Computed values

Formula	Space group	System	Method	Remark	Result
GaAs	-	substitutional Sn impurity at the As site (SnAs), charge state +1, 2 unpaired electrons, free-carrier scattering neglected, defect concentration 1 × 10²⁰ cm⁻³	HSE06 (partly with r²SCAN force constants) + T-matrix and Boltzmann transport	the same calculation in r2SCAN missed its lab check on dopants that give free carriers; leaves out scattering by the defect's spin or reorientation; rough, as its electronic state depends on the k-points	average inverse relaxation time for phonon-defect scattering at 0.5 THz (mass term only) 0.0042 ns⁻¹; average inverse relaxation time for phonon-defect scattering at 1 THz (mass term only) 0.085 ns⁻¹; average inverse relaxation time for phonon-defect scattering at 1.5 THz (mass term only) 0.73 ns⁻¹; average inverse relaxation time for phonon-defect scattering at 2 THz (mass term only) 6.3 ns⁻¹; average inverse relaxation time for phonon-defect scattering at 3 THz (mass term only) 5.0 ns⁻¹; average inverse relaxation time for phonon-defect scattering at 4 THz (mass term only) 2.2 ns⁻¹
alpha-Ga$_2$O$_3$	#167	substitutional Zn impurity at the Ga site (ZnGa), charge state +1, 2 unpaired electrons, free-carrier scattering neglected, defect concentration 1 × 10²⁰ cm⁻³	r²SCAN + T-matrix and Boltzmann transport	this method missed its lab check on dopants that give free carriers; leaves out scattering by the defect's spin or reorientation; the change in the bonds probably reaches beyond the atoms calculated; sensitive to a small gap between the defect's levels	average inverse relaxation time for phonon-defect scattering at 1.5 THz (mass term only) 0.00097 ns⁻¹; average inverse relaxation time for phonon-defect scattering at 2 THz (mass term only) 0.0034 ns⁻¹; average inverse relaxation time for phonon-defect scattering at 3 THz (mass term only) 0.025 ns⁻¹; average inverse relaxation time for phonon-defect scattering at 4 THz (mass term only) 0.17 ns⁻¹; average inverse relaxation time for phonon-defect scattering at 6 THz (mass term only) 0.40 ns⁻¹; average inverse relaxation time for phonon-defect scattering at 8 THz (mass term only) 0.55 ns⁻¹
ZnInGaO$_4$	#160	substitutional vanadium impurity at the Zn site, ordered approximant, net defect charge +3 e, 1×10²⁶ defects/m³, e-ph scattering omitted	HSE06 (partly with r²SCAN force constants) + T-matrix and Boltzmann transport	the same calculation in r2SCAN missed its lab check on dopants that give free carriers; the real, disordered material conducts heat much less well	average inverse relaxation time for phonon-defect scattering at 1.5 THz (mass term only) 0.024 ns⁻¹; average inverse relaxation time for phonon-defect scattering at 3 THz (mass term only) 1.0 ns⁻¹
4H-SiC	-	substitutional Al impurity at the C site (AlC), Al_C(h) in 4H, charge state +3, 2 unpaired e⁻, off-center, interstitial–vacancy-pair-like, phonon scattering by free carriers omitted, N = 1×10^20 cm^-3	HSE06 (partly with r²SCAN force constants) + T-matrix and Boltzmann transport	the same calculation in r2SCAN missed its lab check on dopants that give free carriers; leaves out scattering by the defect's spin or reorientation; from a small supercell, whose images affect the defect strongly	average inverse relaxation time for phonon-defect scattering at 2 THz (mass term only) 0.021 ns⁻¹; average inverse relaxation time for phonon-defect scattering at 3 THz (mass term only) 0.11 ns⁻¹; average inverse relaxation time for phonon-defect scattering at 4 THz (mass term only) 0.38 ns⁻¹; average inverse relaxation time for phonon-defect scattering at 6 THz (mass term only) 2.5 ns⁻¹; average inverse relaxation time for phonon-defect scattering at 8 THz (mass term only) 16 ns⁻¹; average inverse relaxation time for phonon-defect scattering at 12 THz (mass term only) 11 ns⁻¹